optB88-vdW run on monoclinic Ni9Cu2Ag [C2/m] (remark: doubtful: it includes the strain energy of another functional's geometry) finished: Ni3Cu–Ni3Ag mixing energy (R-3m endmembers as reference) = 4.548 meV per atom